* S2 Sn5 Te3 (R-3m): GGA-PBEsol E_f -0.34 eV per atom
* Al3 Pt1 Ru2 (Cmmm): GGA-PBEsol E_f -0.86 eV per atom